Computed values

| Compound | Space group | System | Functional | Remark | Top optical phonon [cm-1] | lab value |
|---|---|---|---|---|---|---|
| OsBi2 | Pnnm | - | SevenNet-l3i5 (machine-learned potential) | without LO-TO splitting | 174 | - |
| K2ZnO2 | I4/mmm | - | PET-OMat-S (machine-learned potential) | without LO-TO splitting | 729 | - |
| Al5P4Sb | Cm | - | HSE06 | without LO-TO splitting | 441 | - |
| ScS | P-6m2 | - | PET-OMAD-S (machine-learned potential) | without LO-TO splitting | 327 | - |
| InAl2Se3 | C2/m | - | PET-OMat-S+D3(BJ) (machine-learned potential) | without LO-TO splitting | 432 | - |
| Ba3MgO | Pm-3m | +2% isotropic strain within the (001) plane | SOGGA | without LO-TO splitting | 159 | - |
| PtNiSe4 | P2/m | - | HSE06+D3(BJ) | without LO-TO splitting | 295 | - |
| 3R-GaSe | - | +2% axial strain in the [1-100] direction | HSE06+D3 | without LO-TO splitting | 310 | unstrained GaSe (γ, R3m): highest zone-centre phonon = 307.4 cm⁻¹ (single crystal, 298 K, A1 mode, Raman scattering) |
| LiScNiPb | F-43m | - | r2SCAN | without LO-TO splitting | 383 | - |
| In3Ga2P4Sb | R3m | -0.8% biaxial strain in the (0001) plane | r2SCAN | without LO-TO splitting | 360 | - |
| Ti3SSe3Te2 | P3m1 | - | r2SCAN+D3(BJ) | without LO-TO splitting | 343 | - |
| Ta5VCN2 | P3m1 | - | PBEsol | without LO-TO splitting | 681 | - |
| WRu | Pmma | lattice parameters set to WPt values | PET-OMat-S (machine-learned potential) | without LO-TO splitting | 182 | - |
| Au2BrI | P-421m | -1% uniaxial strain along [110] | PET-MAD-S 1.6+D3(BJ) (machine-learned potential) | without LO-TO splitting | 229 | - |
| Au2AgZn | P4/mmm | P = 6 GPa | vdW-DF2 | without LO-TO splitting | 179 | - |
| Y3S2 | R-3m | - | PBEsol | without LO-TO splitting | 305 | - |